Computed values

According to r2SCAN on r2SCAN+rVV10 geometries, a Cr atom (in C5CrO5; bonded to 5 C, and to 3 Ru of the surface) of reacted Cr(CO)6 (split into C5CrO5 (on Ru) and CO (on Ru)) on Ru(0001) with a quarter monolayer of atomic oxygen adsorbed at hcp hollows in a (2×2) arrangement (adsorbed at a surface density of 0.99 × 10¹⁴ per cm²) (remark: other products may be lower) has an atoms-in-molecules (AIM) charge on Cr in the ground state of 1.14 e, a final-state Bader charge of Cr, including the core-hole charge of 0.87 e and a screening electrons gained by the adsorbate with the core hole (Bader count, which overstates charge transfer) of 0.98.
According to r²SCAN, chromium replacing iridium at the intrinsic stacking fault on the (111) plane in Ir [#225] has a chromium Bader net charge at the nearest site to the fault plane of 1.12 e, a nearest-neighbor distance of Cr on the site nearest the fault plane of 2.696 Å, a Q_Bader(Cr), far from the fault of 1.13 e, a Cr nearest-neighbour distance far from the fault plane of 2.695 Å and a V_rel (far from the fault) of -1.6 Å^3.
According to r2SCAN+rVV10, lone Cr atom on a substrate-free h-BN monolayer having a divacancy (as adsorbed) has a net Bader charge of Cr of 1.15 e, an atomic moment of chromium by Hirshfeld analysis of 3.52 μB, a spin moment of the whole cell (N↑ − N↓) of 4 μB, a nearest-neighbor Cr–N distance of 1.88 Å and a nearest-neighbor Cr–B distance of 2.28 Å.
At the r²SCAN level, Cr on Cu's site at the intrinsic stacking fault on (111) in Cu [Fm-3m] shows a chromium Bader net charge at the nearest site to the fault plane of 0.75 e, a nearest-neighbor distance of Cr on the site nearest the fault plane of 2.562 Å, a Q_Bader(Cr), far from the fault of 0.75 e, a Cr nearest-neighbour distance far from the fault plane of 2.56 Å and a V_rel (far from the fault) of 3.9 Å^3.
According to rev-vdW-DF2, one Cr atom on free-standing monolayer 1H-TaS2 with O in place of one S of the upper face (where it lands from below) has a net Bader charge of Cr of 0.86 e, a nearest-neighbor Cr–S distance of 2.18 Å and a nearest-neighbor Cr–Ta distance of 2.85 Å.
According to r2SCAN+rVV10, one Cr atom on free-standing graphene with a single C vacancy whose 3 rim atoms are replaced by N (where it lands) has a net Bader charge of Cr of 1.22 e, an atomic moment of chromium by Hirshfeld analysis of 3.66 μB, a spin moment of the whole cell (N↑ − N↓) of 4 μB and a nearest-neighbor Cr–N distance of 1.91 Å.
At the r2SCAN+rVV10 level, one Cr atom on free-standing monolayer 1H-WSe2 with O in place of one Se of the upper face (where it lands from above) shows a net Bader charge of Cr of 0.57 e, an atomic moment of chromium by Hirshfeld analysis of 4.92 μB, a spin moment of the whole cell (N↑ − N↓) of 6 μB, a nearest-neighbor Cr–O distance of 2.14 Å, a nearest-neighbor Cr–Se distance of 2.72 Å and a nearest-neighbor Cr–W distance of 3.09 Å.
According to r2SCAN on r2SCAN+rVV10 geometries, a Cr atom (bonded to 6 C) of intact adsorbed Cr(CO)6 on bare NiAl(110) surface (adsorbed at a surface density of 1.08 × 10¹⁴ per cm²) (remark: at best metastable, as a reacted form is lower) has an atoms-in-molecules (AIM) charge on Cr in the ground state of 1.19 e, a final-state Bader charge of Cr, including the core-hole charge of 0.95 e and a screening electrons gained by the adsorbate with the core hole (Bader count, which overstates charge transfer) of 0.91.